DFT results

A C atom (in C4H11O3Si; bonded to 2 H, O and C; one of 2 alike) of the adsorbed product of the step O-Si(OEt)3* + H2O → O-Si(OH)(OEt)2* + EtOH (earlier: Si(OEt)4 binds at O-H and loses OEt as EtOH) on amorphous SiO2 with 4.1 OH groups/nm² (adsorption density 0.69 nm⁻²) was studied in PBEsol ΔSCF on r2SCAN+rVV10 geometries (remark: not checked against measurements; one small patch, and a learned potential made the glass; the surface is metastable, as it has a lower form; the product may have lower forms), where its core-level C 1s binding-energy shift (relative to C bonded to 2 H, O and C in gaseous Si(OEt)4) equals 0.10 eV.